## amorphous SiOCN with 11 at.% H (Si40O40N18C10H14 model), reaction Si-O + H2S → Si-SH + H-O of one molecule with one Si-O bond, mean over 3 typical bonds
PBE0-D3(BJ) on r²SCAN+rVV10 geometries results
remark: barely checked against measurements; the glass is a bond-switching model; probably about 0.2 eV too low, to judge by coupled cluster on molecules; at some sites the attacked bond doesn't fully break
relative TS energy ΔE_TS (w.r.t. the gas-phase reactant and guest-free glass): 2.44 eV
barrier height from the molecule's lowest-energy configuration adjacent to the bond: 2.49 eV

## amorphous Si2N2O, reaction Si-O + H2S → Si-SH + H-O of one molecule with one Si-O bond, at one 1.61 Å bond picked as typical, with the attacked Si bonded to 1 O and 3 N, and the leaving O to 2 Si at an angle of 163° to the bond
r²SCAN+rVV10 results
remark: barely checked against measurements; a learned potential made the glass; other bonds change too; probably about 0.2 eV too low, to judge by coupled cluster on molecules; the highest of 2 saddles; a higher saddle may lie on the way
relative TS energy ΔE_TS (w.r.t. the gas-phase reactant and guest-free glass): 3.45 eV